Computed values

| compound | space group | case | method | net spin moment [Bohr magnetons per atom] |
|---|---|---|---|---|
| FeRh₃Al₂ | P4/mmm | -1.5% axial strain in the [100] direction | PBEsol+SOC | 0.68 |